formula, symmetry, case, method, remark, result, observed
Ni₇Co₂Fe₃, C2, under biaxial strain of +1% in the (001) plane, PBEsol, -, magnetization M 1.31 μB per atom, -
Ni₃Co₃Fe, P6₃/m, under biaxial strain of -1.2% in the (0001) plane, HSE06, -, calculated band-gap energy 0.00 eV, -
Ti2W5, C2/m, -, r2SCAN, -, density of states within about 0.2 eV of the Fermi energy 0.771 states/eV per atom, -
Pt₄YBa, F4̄3m, -, MS2, doubtful: it includes the strain energy of another functional's geometry, formation enthalpy -0.78 eV/atom, -
SnPb₃S₄, Cmmm, -, PBEsol, -, bulk modulus K 60 GPa, -
manganese telluride (MnTe), I4/m, -, r2SCAN, doubtful: the cell is unstable against strain in DFT, bulk modulus K 38 GPa, MnTe (P63/mmc): bulk modulus 54 GPa
Mo₂Ta₄C₃, P3m1, -, HSE06, -, "c33 531.3 GPa; c44 137.6 GPa; Poisson's ratio νH in the Hill approximation 0.265; speed of sound (longitudinal, polycrystalline) 6.118 km/s; aggregate shear-wave velocity VS 3.461 km/s; Debye temperature from elastic constants 484.6 K", -
SrCaPd2Al4Si2, C2, -1.2% biaxial strain in the (100) plane, r2SCAN, doubtful, strain-induced change in total energy 2.743 meV/atom, -